First-principles data

Task: estimate the r2SCAN meta-GGA result for a Hᵢ-Hᵢ pair in sapphire (Al₂O₃) (charge +2) (remark: such values missed their lab check).
Answer: O 1s EB(defective) − EB(pristine) in the initial-state picture for an atom 3.1 Å from the defect centre 1.42 eV, O 1s EB(defective) − EB(pristine) in the initial-state picture for an atom 3.2 Å from the defect centre 1.39 eV and O 1s EB(defective) − EB(pristine) in the initial-state picture for an atom 3.3 Å from the defect centre 1.41 eV

Q: What does r2SCAN meta-GGA give for a Hᵢ-Vac_Zr pair in monoclinic O₂Zr in P2₁/c, no. 14 (charge -3) (remark: such values missed their lab check)?
A: The O 1s EB(defective) − EB(pristine) in the initial-state picture for an atom 3.1 Å from the defect centre is -0.96 eV, the mean initial-state O 1s binding energy shift of 2 atoms at 3.4 Å from the defect centre, relative to the pristine crystal is -0.41 eV and the O 1s EB(defective) − EB(pristine) in the initial-state picture for an atom 3.8 Å from the defect centre is -0.36 eV.

Q: What does r2SCAN meta-GGA give for C on Si's site next to Ge on Si's site in alpha-quartz SiO2 in P3221 (charge 0) (remark: such values missed their lab check)?
A: The O 1s EB(defective) − EB(pristine) in the initial-state picture for an atom 2.8 Å from the defect centre is 0.23 eV, the Si 2p EB(defective) − EB(pristine) in the initial-state picture for an atom 3.2 Å from the defect centre is 0.31 eV, the Si 2p EB(defective) − EB(pristine) in the initial-state picture for an atom 3.5 Å from the defect centre is 0.29 eV, the Si 2p EB(defective) − EB(pristine) in the initial-state picture for an atom 3.6 Å from the defect centre is -0.05 eV, the Si 2p EB(defective) − EB(pristine) in the initial-state picture for an atom 3.8 Å from the defect centre is 0.27 eV and the Si 2p EB(defective) − EB(pristine) in the initial-state picture for an atom 3.9 Å from the defect centre is 0.06 eV.

Task: estimate the r2SCAN meta-GGA result for an Oᵢ-Hᵢ pair in cubic O₃Y₂ in Ia3̄, no. 206 (charge -1) (remark: such values missed their lab check).
Answer: O 1s EB(defective) − EB(pristine) in the initial-state picture for an atom 0.5 Å from the defect centre -0.03 eV, O 1s EB(defective) − EB(pristine) in the initial-state picture for an atom 1.9 Å from the defect centre -0.23 eV, O 1s EB(defective) − EB(pristine) in the initial-state picture for an atom 2.5 Å from the defect centre -0.50 eV, O 1s EB(defective) − EB(pristine) in the initial-state picture for an atom 2.7 Å from the defect centre -0.47 eV, mean initial-state O 1s binding energy shift of 2 atoms at 2.9 Å from the defect centre, relative to the pristine crystal -0.53 eV and O 1s EB(defective) − EB(pristine) in the initial-state picture for an atom 3.2 Å from the defect centre -0.45 eV

Q: What does r2SCAN meta-GGA give for an Oᵢ-Hᵢ pair in monoclinic HfO₂ (charge +1, on the O site with 3 Hf at 2.04 to 2.14 Å) (remark: such values missed their lab check)?
A: The O 1s EB(defective) − EB(pristine) in the initial-state picture for an atom 3.2 Å from the defect centre is 0.13 eV, the O 1s EB(defective) − EB(pristine) in the initial-state picture for an atom 3.5 Å from the defect centre is 0.28 eV, the O 1s EB(defective) − EB(pristine) in the initial-state picture for an atom 3.8 Å from the defect centre is 0.20 eV, the O 1s EB(defective) − EB(pristine) in the initial-state picture for an atom 3.9 Å from the defect centre is 0.02 eV and the O 1s EB(defective) − EB(pristine) in the initial-state picture for an atom 4.3 Å from the defect centre is 0.36 eV.

Task: estimate the r2SCAN meta-GGA result for a Vac_O-F_O pair in ordered Hf₀.₅Zr₀.₅O₂ in Pc, no. 7 (polar orthorhombic phase, Hf and Zr in alternate (001) planes, charge +1, on the O site with 2 Hf at 2.12 to 2.24 Å and 2 Zr at 2.15 to 2.26 Å and the O site with 2 Hf at 2.04 to 2.13 Å and 1 Zr at 2.17 Å) (remark: such values missed their lab check).
Answer: O 1s EB(defective) − EB(pristine) in the initial-state picture for an atom 3.7 Å from the defect centre 0.20 eV, O 1s EB(defective) − EB(pristine) in the initial-state picture for an atom 4.0 Å from the defect centre 0.25 eV, O 1s EB(defective) − EB(pristine) in the initial-state picture for an atom 4.1 Å from the defect centre 0.24 eV, O 1s EB(defective) − EB(pristine) in the initial-state picture for an atom 4.6 Å from the defect centre 0.30 eV and O 1s EB(defective) − EB(pristine) in the initial-state picture for an atom 5.8 Å from the defect centre 0.26 eV

Q: What does r2SCAN meta-GGA give for Sn on In's site next to a vacancy of In in InGaZnO4 in P2/m (Ga and Zn ordered in rows, charge -2, on the In site with 6 O at 2.15 to 2.21 Å and the In site with 6 O at 2.17 to 2.23 Å) (remark: such values missed their lab check)?
A: The O 1s EB(defective) − EB(pristine) in the initial-state picture for an atom 1.5 Å from the defect centre is -1.11 eV, the O 1s EB(defective) − EB(pristine) in the initial-state picture for an atom 1.6 Å from the defect centre is -0.95 eV, the mean initial-state O 1s binding energy shift of 2 atoms at 2.7 Å from the defect centre, relative to the pristine crystal is -0.23 eV, the O 1s EB(defective) − EB(pristine) in the initial-state picture for an atom 2.9 Å from the defect centre is -1.41 eV, the O 1s EB(defective) − EB(pristine) in the initial-state picture for an atom 3.0 Å from the defect centre is -1.42 eV and the O 1s EB(defective) − EB(pristine) in the initial-state picture for an atom 3.5 Å from the defect centre is -0.15 eV.

Q: What does r2SCAN meta-GGA give for Hᵢ in anatase (O₂Ti) (charge +1) (remark: such values missed their lab check)?
A: The O 1s EB(defective) − EB(pristine) in the initial-state picture for an atom 1.0 Å from the defect centre is 0.87 eV, the mean initial-state O 1s binding energy shift of 2 atoms at 2.1 Å from the defect centre, relative to the pristine crystal is 0.03 eV, the O 1s EB(defective) − EB(pristine) in the initial-state picture for an atom 2.5 Å from the defect centre is 0.08 eV, the O 1s EB(defective) − EB(pristine) in the initial-state picture for an atom 2.7 Å from the defect centre is 0.08 eV, the mean initial-state O 1s binding energy shift of 2 atoms at 2.9 Å from the defect centre, relative to the pristine crystal is 0.11 eV and the O 1s EB(defective) − EB(pristine) in the initial-state picture for an atom 3.0 Å from the defect centre is 0.06 eV.

Q: What does r2SCAN meta-GGA give for a Znᵢ-Cu_Zn pair in wurtzite OZn (charge +1) (remark: such values missed their lab check)?
A: The O 1s EB(defective) − EB(pristine) in the initial-state picture for an atom 1.8 Å from the defect centre is 1.10 eV, the mean initial-state O 1s binding energy shift of 2 atoms at 2.3 Å from the defect centre, relative to the pristine crystal is 0.55 eV, the O 1s EB(defective) − EB(pristine) in the initial-state picture for an atom 2.5 Å from the defect centre is 0.53 eV, the O 1s EB(defective) − EB(pristine) in the initial-state picture for an atom 3.1 Å from the defect centre is 0.87 eV and the mean initial-state O 1s binding energy shift of 2 atoms at 3.7 Å from the defect centre, relative to the pristine crystal is 0.47 eV.